DFT results

Task: estimate the r²SCAN+rVV10 result for the reaction Ca-O + HF → Ca-F + H-O of one molecule with one Ca-O bond in amorphous phase of CaMgSi$_{2}$O$_{6}$ (at one 2.45 Å bond picked for a low product, with the attacked Ca bonded to 5 O, and the leaving O to 1 Si, 1 Mg and 1 Ca at angles of 98° and 137° to the bond, before the molecule comes) (remark: a learned potential made the glass).
Answer: q$_{Bader}$(attacked Ca) 1.66 e and atoms-in-molecules (AIM) net charge of the leaving oxygen -1.62 e